According to ωB97M-V//ωB97X-D3(BJ), the gas-phase ligand-exchange reaction Nb(N(CH3)2)5 + SiH2Cl2 → Nb(N(CH3)2)4Cl + SiH2ClN(CH3)2 has an Eckart tunneling correction factor for the highest transition state at 100 °C of 1, an Eckart tunneling correction factor for the highest transition state at 200 °C of 1, an Eckart tunneling correction factor for the highest transition state at 300 °C of 1 and an Eckart tunneling correction factor for the highest transition state at 400 °C of 1.
According to ωB97M-V//ωB97X-D3(BJ), W(NH2)2Br3 + NH3 → W(NH2)3Br2 + HBr (gas-phase protonolysis) has an Eckart tunneling correction factor for the highest transition state at 100 °C of 1, an Eckart tunneling correction factor for the highest transition state at 200 °C of 1, an Eckart tunneling correction factor for the highest transition state at 300 °C of 1 and an Eckart tunneling correction factor for the highest transition state at 400 °C of 1.
At the ωB97M-V//ωB97X-D3(BJ) level, the gas-phase protolysis TaCp(CO)4 + CH3OH → Ta(CH3O)(CO)4 + CpH shows an Eckart tunneling correction factor for the highest transition state at 100 °C of 1.6, an Eckart tunneling correction factor for the highest transition state at 200 °C of 1.3, an Eckart tunneling correction factor for the highest transition state at 300 °C of 1.2 and an Eckart tunneling correction factor for the highest transition state at 400 °C of 1.2.
According to ωB97M-V//ωB97X-D3(BJ), the gas-phase ligand exchange NbH3Cp2 + SiH2Cl2 → NbH2Cp2Cl + SiH3Cl has an Eckart tunneling correction factor for the highest transition state at 100 °C of 1, an Eckart tunneling correction factor for the highest transition state at 200 °C of 1, an Eckart tunneling correction factor for the highest transition state at 300 °C of 1 and an Eckart tunneling correction factor for the highest transition state at 400 °C of 1.
At the ωB97M-V//ωB97X-D3(BJ) level, the vapor-phase oxidative addition (OA) step Pt(CH3)2(CO)2 + HBr → PtH(CH3)2Br(CO)2 shows an Eckart tunneling correction factor for the highest transition state at 100 °C of 1.2, an Eckart tunneling correction factor for the highest transition state at 200 °C of 1.1, an Eckart tunneling correction factor for the highest transition state at 300 °C of 1.1 and an Eckart tunneling correction factor for the highest transition state at 400 °C of 1.1.
According to ωB97M-V//ωB97X-D3(BJ) (ωB97X-V for some structures), the gas-phase silylation Ni(dmap)2 + SiH2Cl2 → Ni(SiHCl2)(dmap) + Hdmap (Hdmap: 1-dimethylamino-2-propanol, dmap: 1-dimethylamino-2-propoxide) has an Eckart tunneling correction factor at 100 °C for the highest transition state on the triplet path of 1, an Eckart tunneling correction factor at 200 °C for the highest transition state on the triplet path of 1, an Eckart tunneling correction factor at 300 °C for the highest transition state on the triplet path of 1 and an Eckart tunneling correction factor at 400 °C for the highest transition state on the triplet path of 1.
According to ωB97M-V//ωB97X-D3(BJ), the gas-phase ligand exchange NbI5 + SiCl4 → NbClI4 + SiCl3I has an Eckart tunneling correction factor for the highest transition state at 100 °C of 1, an Eckart tunneling correction factor for the highest transition state at 200 °C of 1, an Eckart tunneling correction factor for the highest transition state at 300 °C of 1 and an Eckart tunneling correction factor for the highest transition state at 400 °C of 1.
According to ωB97M-V//ωB97X-D3(BJ), the gas-phase ligand-exchange reaction IrCl(CO)3 + Si2H6 → IrH(CO)3 + SiH3SiH2Cl has an Eckart tunneling correction factor for the highest transition state at 100 °C of 1, an Eckart tunneling correction factor for the highest transition state at 200 °C of 1, an Eckart tunneling correction factor for the highest transition state at 300 °C of 1 and an Eckart tunneling correction factor for the highest transition state at 400 °C of 1.